compound; case; functional; remark; log10 of the equilibrium fractional coverage by the intact molecule, ignoring reactions (400 °C)
non-crystalline SiO2 with 4.1 surface OH groups per square nanometer; "MoO2Cl2 adsorbed on a full inhibitor layer of acetic acid (bound by AcOH + OH* → C2H3O2* + H2O; 3.4 per nm²), less one molecule per cell,, 1.45 nm² slab cell, gas phase at 10 Pa"; transition-state theory on ωB97M-V//r2SCAN+rVV10; "not checked against measurements; one patch of a glass that a learned potential made; the slab has a lower form; with estimated vibrations"; -7.0